Computed values

Formula & Symmetry & System & Theory & Remark & Result \\
\hline
Co$_5$Ni$_3$Pt$_2$ & No. 38 & +2.25% shear strain between [010] and [001] & HSE06 & - & calculated band gap 0.00 eV \\
HfZrNi$_2$Si$_4$ & No. 99 & at 4 GPa & r2SCAN & - & density of states within about 0.2 eV of the Fermi level 0.566 states/eV per atom \\
ErSeBr & No. 59 & - & rVV10 & not the ground state & volume 30.6 Å³/atom \\
Mn$_2$Ge & No. 194 & spins alternating (11-20) planes & LDA & doubtful: it includes the strain energy of another functional's geometry & energy relative to the ferromagnetic start 11.37 meV per Mn atom \\
TaRh$_6$Al$_5$ & No. 65 & - & r2SCAN & - & formation energy -1.02 eV/atom \\
TiMo$_3$ & No. 71 & - & HSE03 & - & density of states within about 0.2 eV of the Fermi level 0.606 states/eV per atom \\
Cu$_6$PbWS$_8$ & No. 216 & - & HSE06 & - & formation energy -0.42 eV/atom \\
In5Zn & Pmma & on the lattice of Mg5Zn & PBEsol & - & calculated band gap 0.00 eV \\